First-principles data

- Bi3TaO7 (P-1, no. 2): r2SCAN elastic constant (C24) 5.7 GPa, elastic constant (C25) -7.5 GPa, elastic constant (C26) -10.2 GPa, elastic constant (C34) 31.4 GPa, elastic constant (C35) 5.4 GPa, elastic constant (C36) -11.9 GPa
- NbPd8Zn2 (C2/m, no. 12): r2SCAN mean Bader charge (Nb) 1.55 e, mean Bader charge (Pd) -0.32 e, mean Bader charge (Zn) 0.51 e
- Hf2Ti (Pnma, no. 62): r2SCAN colour CIELAB (L*) 82, colour CIELAB (a*) -3, colour CIELAB (b*) 2, colour CIELAB (C*) 4
- AgAlSe2 (P3m1, no. 156): r²SCAN shifted to the HSE06 gap refractive index at long wavelengths 2.81, electronic permittivity 7.92, refractive index at 589 nm 3.16, birefringence at long wavelengths 0.136, birefringence at 589 nm 0.091, onset of direct absorption at 1 per μm 2.04 eV; vs experimental value: AgAlSe2 (chalcopyrite, I-42d): refractive index = 2.47
- Cs2TlMn2Cl7 (I4/mmm, no. 139): r²SCAN+U+rVV10 energy above hull 24 meV/atom, density 4.04 g/cm³, formation energy with spin-orbit coupling -1.804 eV/atom
- Sr2CdO2Br2 (C2/m): r²SCAN with spin–orbit coupling valence spin splitting 0.00 meV, valence spin splitting coefficient α 0.00 eV Å, conduction spin splitting 0.00 meV, conduction spin splitting coefficient α 0.00 eV Å
- K2AmP4O12 (I-4, no. 82): r2SCAN energy above hull 42 meV/atom, cohesive energy 5.25 eV/atom, density 3.75 g/cm³, formation energy with spin-orbit coupling -2.518 eV/atom
- CsNaHfS3 (Cmcm, no. 63): r²SCAN+rVV10 mean Bader basin volume (Cs) 39.0 Å³, mean Bader basin volume (Na) 9.4 Å³, mean Bader basin volume (Hf) 13.6 Å³, mean Bader basin volume (S) 35.5 Å³
- InAlSn2 (P4/mmm, no. 123): r2SCAN bulk modulus 47 GPa
- LaPd2P (Cmcm, no. 63): r2SCAN states at the Fermi level per eV per atom of its element (La 5d) 0.69, states at the Fermi level per eV per atom of its element (La 4f) 0.11, states at the Fermi level per eV per atom of its element (Pd 4d) 0.40, states at the Fermi level per eV per atom of its element (P 3p) 0.67
- Hf3Zr7Ga3Sb3 (P-62m): r2SCAN volume 21.1 Å³/atom
- Sr4TaVO8 (Cmmm, no. 65): HSE06 calculated band gap 2.67 eV
- Pd7BiSb2 (I4/mmm, no. 139): r2SCAN volume 18.5 Å³/atom
- ScZrInAl (P4mm): r2SCAN volume 20.6 Å³/atom
- CaY2CSb (P4/mmm): r2SCAN absorption of a small sphere in water (400 to 700 nm) 13 μm²/μm³, absorption of a small sphere in water (700 to 1350 nm) 11 μm²/μm³
- Sr4SiAt4 (C2/m, no. 12): r²SCAN+rVV10 volume 42.0 Å³/atom